* KCdSnBr5 (C2/c), 119Sn Mössbauer spectrum: r²SCAN+rVV10 isomer shift against CaSnO3 or SnO2 (Sn) 4.23 mm/s, quadrupole splitting (Sn) 0.65 mm/s, field gradient Vzz (Sn) -7.88 ×10²¹ V/m², field gradient's asymmetry (Sn) 0.14
* BaAgSn2Se6 (C2/c), 119Sn Mössbauer spectrum: r²SCAN+rVV10 isomer shift against CaSnO3 or SnO2 (Sn) 1.68 mm/s, quadrupole splitting (Sn) -1.30 mm/s, field gradient Vzz (Sn) 15.5 ×10²¹ V/m², field gradient's asymmetry (Sn) 0.31